Computed values

At the HSE06 hybrid DFT level, V_O with added N near the a-ZrO₂/a-SiO₂ interface (depth in a-ZrO₂ = 0.3 Å, relative to interface 1) (remark: one site in one model; a lower structure may be missing; not checked against measurements) shows a passivation energy with respect to molecular N₂ for EF at midgap of amorphous ZrO₂ (exothermic < 0) of 0.77 eV and a passivation reaction energy with NH₃ as source and 3/2 H₂ as by-product, EF at mid-gap of amorphous ZrO₂ (negative if exothermic) of 1.88 eV.